monoclinic SrHfGeO<sub>5</sub> (No. 15) by DFT (r2SCAN) -> bulk/shear modulus ratio 2.27, speed of sound (longitudinal) 5.34 km s⁻¹, sound velocity v<sub>T</sub> (shear mode) 2.82 km s⁻¹, average speed of sound 3.15 km s⁻¹, characteristic Debye temperature Θ 389 K, minimum lattice thermal conductivity κ<sub>min</sub> 1.1 W m⁻¹ K⁻¹
orthorhombic Sc<sub>2</sub>Co<sub>4</sub>Ga<sub>3</sub> (No. 64) by DFT (r2SCAN) -> mean Bader atomic volume of scandium 11.2 Å³, mean Bader atomic volume of cobalt 15.0 Å³, mean Bader atomic volume of gallium 15.7 Å³